DFT results

HSE06 run on monoclinic HfO2 (space group P21/c), substitutional Co impurity at the Hf site, charge 0, spin 5/2, about C1 symmetry, nucleus: O with 3 Hf at 2.13 to 2.25 Å and 1 Co at 2.14 Å, 2.14 Å from the atom with the most spin (remark: a lower, rearranged state exists) finished: net p spin on the atom (in its PAW sphere) = 0.065 electrons
HSE06 run on alpha-quartz SiO2, F-H pair (F_O–H_i), charge +1, spin 1/2, about C1 symmetry, nucleus: O with 2 Si at 1.57 to 1.62 Å, 2.25 Å from the atom with the most spin (remark: this charge is never the stable one) finished: net p spin on the atom (in its PAW sphere) = 0.044 electrons
HSE06 run on monoclinic ZrO2, substitutional Si impurity at the Zr site, charge +1, spin 1/2, about C1 symmetry, nucleus: O with 1 Si at 1.62 Å and 2 Zr at 2.17 to 2.19 Å, 2.73 Å from the atom with the most spin finished: net p spin on the atom (in its PAW sphere) = 0.013 electrons
HSE06 run on beta-Si3N4, C-C pair (C_Si–C_Si), charge -1, spin 1/2, about C1 symmetry, nucleus: N with 1 C at 1.47 Å and 2 Si at 1.76 to 1.78 Å, 1.47 Å from the atom with the most spin (remark: this charge is never the stable one) finished: net p spin on the atom (in its PAW sphere) = 0.011 electrons
HSE06 run on bixbyite In2O3 (space group Ia-3), N-N pair (N_O–N_O), charge +1, spin 1/2, about C2 symmetry, nucleus: N with 1 N at 1.40 Å and 3 In at 2.22 to 2.30 Å, part of the defect and with the most spin, mean of 2 alike finished: net p spin on the atom (in its PAW sphere) = 0.294 electrons
HSE06 run on sapphire (Al2O3), Ge-vacancy pair (Ge_Al–V_Al), charge -1, spin 1/2, about C1 symmetry, nucleus: O with 4 Al at 1.87 to 2.02 Å, 2.5 Å from the atom with the most spin finished: net p spin on the atom (in its PAW sphere) = 0.091 electrons
HSE06 run on wurtzite ZnO (space group P63mc), N on O's site next to a vacancy of Zn, charge 0, spin 1/2, about C1 symmetry, nucleus: N with 1 O at 1.37 Å and 2 Zn at 1.99 Å, part of the defect and with the most spin (remark: this charge is never the stable one) finished: net p spin on the atom (in its PAW sphere) = 0.470 electrons
HSE06 run on wurtzite GaN, N self-interstitial, charge 0, spin 1/2, about Cs symmetry, nucleus: N with 1 N at 1.34 Å and 2 Ga at 1.88 to 1.90 Å, part of the defect and with the most spin finished: net p spin on the atom (in its PAW sphere) = 0.414 electrons
HSE06 run on beta-Ga2O3, Si-vacancy pair (Si_Ga–V_Ga), charge -1, spin 1/2, on the Ga site with 4 O at a mean 1.84 Å and the Ga site with 4 O at a mean 1.84 Å, about Cs symmetry, nucleus: O with 4 Ga at 1.87 to 2.12 Å, 2.56 Å from the atom with the most spin, mean of 2 alike (remark: this charge is never the stable one) finished: net p spin on the atom (in its PAW sphere) = 0.036 electrons
HSE06 run on anatase TiO2, substitutional Fe impurity at the Ti site, charge +1, spin 3/2, about D2d symmetry, nucleus: O with 1 Fe at 1.86 Å and 2 Ti at 2.01 to 2.02 Å, 1.86 Å from the atom with the most spin, mean of 4 alike (remark: a lower, rearranged state exists) finished: net p spin on the atom (in its PAW sphere) = 0.007 electrons
HSE06 run on InGaZnO4 (space group P2/m), W-vacancy pair (W_In–V_Ga), Ga and Zn ordered in rows, charge +2, spin 1, on the In site with 6 O at a mean 2.19 Å, about C1 symmetry, nucleus: O with 2 Zn at 1.96 to 1.97 Å and 1 Ga at 2.16 Å, with the most spin finished: net p spin on the atom (in its PAW sphere) = 0.699 electrons
HSE06 run on Si2N2O (space group Cmc21), C-vacancy pair (C_N–V_O), charge +2, spin 1/2, about C1 symmetry, nucleus: O with 2 Si at 1.62 Å, 2.81 Å from the atom with the most spin finished: net p spin on the atom (in its PAW sphere) = 0.015 electrons